Computed values

luzonite-type Ga₀.₇₅Al₀.₂₅As, boron-on-arsenic substitution (B_As), an ordered alloy by DD-RSH-CAM -> d_min(B–Ga), q = -1 2.10 Å, B dopant offset from the lattice site at q = -1 0.08 Å